First-principles data

Formula & Space group & Functional & Result \\
\hline
CuCaSi2 & P21/m & time-dependent r²SCAN & energy loss at the strongest EEL peak by time-dependent density functional theory 15.9 eV \\
Cu2SrGeS4 & I-42m & phonons at Γ and the response to a field (r²SCAN+rVV10) & low-frequency dielectric constant used as input to AMSET 10.6; effective polar-mode energy Epo 30 meV \\
Pt2La5 (312) surface & C2/c & r²SCAN & surface energy σ 0.84 J/m^2 \\
Nb2Te & C2/m & r²SCAN & E_f -0.31 eV/atom \\